Simulation summary

| Formula | Space group | Case | Theory | Remark | Result |
|---|---|---|---|---|---|
| BO/Ir(211) | - | - | rev-vdW-DF2 | - | q_ads (Bader) -0.18 e; adsorption-induced work function change at a coverage of one adsorbate per 1.09 nm² 0.09 eV; harmonic ν_max of the adsorbate 1123 cm^-1 |
| free-standing HfO₂ slab (parent phase: polar orthorhombic Pca21, orientation: (101), cation layers: 12) | - | c as the polar axis, unpassivated | r²SCAN+rVV10 | not checked against measurements; it may have no barrier to the lower form; only metastable | average metal–oxygen bond distance for O bonded to 2 cations at the positively poled surface 2.00 Å; average Bader charge on O atoms bonded to 2 cations at the positively polarized surface -1.26 e; average metal–oxygen bond distance for O bonded to 3 cations at the positively poled surface 2.13 Å; average Bader charge on O atoms bonded to 3 cations at the positively polarized surface -1.32 e |
| initially bare Cu(100), after adsorbing 1.0 H per nm² | - | 1.01 nm² cell | r²SCAN+rVV10 | this method missed its lab check on level shifts | vacuum level relative to the Fermi level 4.59 eV; shift in work function (ΔΦ) caused by the surface modification 0.00 eV |
| a free-standing (110) film of 7 cation layers cut from zinc blende (F-43m) AlN | - | indexed on a 4.4 × 4.4 × 4.4 Å cell, bare | HSE06 on r²SCAN+rVV10 geometries | not checked against measurements; the k-mesh can miss a band edge | bulk-referenced electron affinity (average of the two surfaces) 2.38 eV |
| Y2Ir3Ge5 | Ibam | r2SCAN structure, axes c < a < b | r²SCAN + Boltzmann transport with a constant mean free path | not checked against measurements | orbital contribution to the transverse MR ratio (3-axis avg., B·λ = 100 T·nm) 4.2 %; orbital contribution to the transverse MR ratio (3-axis avg., B·λ = 1000 T·nm) 88 %; orbital magnetoresistance with field parallel to current (average of three axes, B times mean free path = 100 T nm) 2.0 %; orbital magnetoresistance with field parallel to current (average of three axes, B times mean free path = 1000 T nm) 25 % |
| Cr(C₆H₆)(CO)₃ crystal | - | crystalline molecular solid, P21/m symmetry, primitive-cell Z = 2 | rev-vdW-DF2 | this method missed its lab check on differences between like compounds; this functional's sublimation energies depend on the pseudopotentials | ΔE_sub (static, no vibrations) 101.2 kJ/mol; enthalpy of sublimation at 298 K 94.9 kJ/mol; E_coh (relative to isolated molecules at the in-crystal geometry) 104.7 kJ/mol; single-molecule energy change on optimisation in vacuo from the solid-state geometry -3.5 kJ/mol |
| gallium phosphide | - | tungsten atom occupying a gallium lattice site (W_Ga), q = -1 | r²SCAN | - | isotropic on-site force constant of W 23.0 eV/Å² |
| free-standing Hf₀.₅Zr₀.₅O₂ slab (parent phase: polar orthorhombic Pca21, orientation: (011), cation layers: 8) | - | polar axis along c, alternating Hf and Zr planes, clean surfaces labeled by the as-cut polarization | r²SCAN on r²SCAN+rVV10 geometries | not checked against measurements | relative energy of the parent bulk polymorph, referenced to bulk monoclinic P21/c 54.6 meV per cation |
| elementary step acacH* → acac* + H* on the (0001) surface of cobalt | - | Hacac: acetylacetone (enol), acac: acetylacetonate | r²SCAN+rVV10//rev-vdW-DF2 | the same calculation in rev-vdW-DF2 missed its lab check | barrier height from the adsorbed reactant to the transition state 0.80 eV; transition-state energy relative to the gas-phase reactant -0.52 eV |
| gaseous MoSCl2 | - | name: dichlorosulfidomolybdenum | ωB97M-V//ωB97X-D3(BJ) | - | spin degeneracy of the electronic ground state 3 |
| non-crystalline Si₃N₄ with 4.3 surface NH₂ and 4.3 surface NH per square nanometer | - | bis(ethylcyclopentadienyl)ruthenium adsorbed on a full inhibitor layer of 1,2,4-triazole (bound by triazole + NH2* → C2H2N3* + NH3; 3.4 per nm²), less one molecule per cell,, 1.16 nm² surface unit cell | transition-state theory on rev-vdW-DF2//r²SCAN+rVV10 | not checked against measurements; one patch of a glass that a learned potential made; the slab has a lower form; with estimated vibrations | Arrhenius parameter Ea of molecular desorption at 250 °C 0.85 eV; log10 of the molecular desorption rate constant in s⁻¹ at 150 °C 8.1; log10 of the molecular desorption rate constant in s⁻¹ at 250 °C 10.1; log10 of the molecular desorption rate constant in s⁻¹ at 350 °C 11.4 |
| lead-doped tetragonal HfO₂ (space group P42/nmc) with Pb on 3.12% of its cation sites and compensating vacancies on 1.56% of its O sites | - | no applied stress, one SQS realization with cell contents Hf₃₁PbO₆₃ | HSE | the same calculation in r2SCAN+rVV10 missed its lab check; the tetragonal cell is distorted, and is tetragonal only on average | one third of the trace of the static dielectric tensor at fixed strain 28.8; lowest principal static κ at fixed strain 22.3; intermediate principal static κ at fixed strain 31.1; greatest principal value of the static relative permittivity tensor at zero strain change 33.0 |
| SnI₄ on α-cristobalite SiO₂(101) with 4.9 single silanols per nm² | - | molecular adsorption, coverage 0.61 nm⁻² | r²SCAN+rVV10 | - | adsorption-induced deformation energy of the surface 0.13 eV; molecular deformation energy on adsorption 0.03 eV; ΔE_int of the deformed adsorbate and slab -0.86 eV; adsorption energy contribution from nonlocal vdW correlation -0.44 eV; ΔZPVE upon adsorption 0.01 eV; highest-frequency harmonic mode of the adsorbate 223 cm^-1 |
| SiMe3(NHSiMe3) adsorbed on amorphous Al2O3 with 7.2 OH per nm² | - | molecular adsorption, coverage 0.45 nm⁻² | HSE06-D3//r²SCAN+rVV10 | not checked against measurements; one small patch, and a learned potential made the glass; the surface is metastable, as it has a lower form | energy of adsorption, negative when adsorption is favorable -1.22 eV |
| LuCu₄Al₈ | I4/mmm, no. 139 | r²SCAN geometry | r²SCAN + SOC + Boltzmann transport with a constant relaxation time | the same calculation in r2SCAN missed its lab check on Hall coefficients for a constant mean free path; a component's sign depends on the scattering that is assumed | ordinary low-field Hall coefficient RH for B ∥ a at 295 K (negative for electrons) 4.45 ×10⁻¹⁰ m³/C; ordinary weak-field Hall coefficient at 295 K with the field along the c axis (negative for electron-like carriers) 2.47 ×10⁻¹⁰ m³/C; direction-averaged initial slope dρ_H/dB of the ordinary Hall resistivity at 295 K (negative if electron-like) 3.79 ×10⁻¹⁰ m³/C |
| bare W(110) | - | reaction [C5H7O2]* + Hf(NEtMe)4 → NEtMe* + [C5H7O2]Hf(NEtMe)3* (Hf(NEtMe)4 = tetrakis(ethylmethylamido)hafnium) at a full inhibitor layer of acetylacetone (enol) (bound by Hacac → C5H7O2* + ½ H2; 2.7 per nm²), 1.48 nm² cell | optB88-vdW//r²SCAN+rVV10 | not checked against measurements; from a constrained structure, not a true saddle | ΔE‡ relative to the separated reactants 4.04 eV; ETS − EIS, with the adsorbed state as initial state (IS) 5.13 eV |
| gaseous Ge(OMe)2 | - | name: dimethoxogermanium | ωB97X-D3(BJ) | - | shortest center-to-ligand Ge-O distance 1.768 Å; longest center-to-ligand Ge–O distance 1.794 Å; O–Ge–O valence angle 98 deg |
| a single Cu adatom on Au(111) | - | - | transition-state theory on RPBE with r²SCAN+rVV10's prefactor | the same calculation in r2SCAN+rVV10 missed its lab check on barriers | k_hop per path along the easiest direction (T = 25 °C) 5e+10 s⁻¹; k_hop per path along the easiest direction (T = 100 °C) 1.1e+11 s⁻¹ |
| 4H-silicon carbide | P6₃mc, no. 186 | nitrogen–vacancy defect pair (N_C–V_Si), 4H polytype, charge -1, spin 1, on the hexagonal site of C and the quasi-cubic site of Si, about Cs symmetry, nucleus: Si with 4 C at 1.82 to 1.92 Å, 3.67 Å from the atom with the most spin | HSE | - | net spin within the atom's Voronoi cell 0.002 electrons; atomic s spin population ρs (PAW sphere) -0.003 electrons; p-orbital spin population in the atom's PAW sphere -0.005 electrons; d-projected spin magnetization within the atom's PAW sphere 0.006 electrons |
| hydroxylated monoclinic ZrO₂(1̄11) with 4.5 bridging OH/nm² | - | reaction O-Zr(NMe2)3* + O3 → O-Zr(NMe2)2(NMeCH2-OOOH)* (oxidant's insertion; following O-H* + Zr(NMe2)4 → O-Zr(NMe2)3* + HNMe2; the grafted Zr is bonded to two O of the surface), surface cell area 1.33 nm² | r²SCAN+rVV10 | - | R(C-O) in the transition-state geometry, new bond 3.51 Å; R(H-O) in the transition-state geometry, new bond 1.29 Å; transition-state interatomic distance of the C–H bond broken in the reaction 1.29 Å; lower bound on the imaginary vibrational wavenumber of the transition state 760 cm^-1 |
| Li₂PdAl | F4̄3m, no. 216 | - | r²SCAN | not checked against measurements | ρλ at constant λ 8.25 ×10⁻¹⁶ Ω m² |
| InGaZnO₄ (amorphous, low density, 5.53 g/cm³) | - | In atom (neighbours O at 2.10, 2.11 and 2.13 Å; nearest metal Zn at 3.08 Å; 2.24 Å from the defect) with the most spin in its sphere at an O vacancy holding one H (charge 0; as H on metal; the missing O was bonded to 1 In, 1 Ga and 2 Zn; nearest metals Ga at 1.9 Å, Zn at 2.0 Å, In at 2.2 Å, Zn at 2.7 Å and Ga at 3.5 Å) | LAK on r²SCAN geometries | not checked against measurements; a learned potential made the glass; it may ionize in a larger cell; the isotropic part lacks core polarization; this form is never the stable one in HSE06 | A_iso(¹¹⁵In) 6935 MHz; ¹¹⁵In A-tensor principal value (smallest by absolute value) 6843 MHz; principal ¹¹⁵In hyperfine coupling constant of intermediate magnitude 6846 MHz; principal hyperfine parameter Aii of ¹¹⁵In (largest in magnitude) 7116 MHz |
| tetragonal (P42/nmc) Hf0.5Zr0.5O2 with Ti on 12.5% of the cation sites | - | clamped to the polar phase's (111) plane at 0% biaxial strain, in its own lowest orientation, one quasi-random Hf14Zr14Ti4O64 cell | r²SCAN+rVV10 | the tetragonal cell is distorted, and is tetragonal only on average | crystal volume per cation-sublattice site 33.37 Å³; σin-plane, mean (+ tensile, − compressive) 0.5 GPa |
| gas-phase reaction Ru(Me-amd)2(CO)2 → RuH(Me-amd)(CO)2 + CH3NC(CH3)NCH2 | - | Me-amd: N,N'-dimethylacetamidinate | PBE0-D3(BJ) | not checked against measurements | ΔH_rxn at 298 K 201.2 kJ/mol; entropy change of the reaction at 298 K and 1 bar 204 J/(mol K) |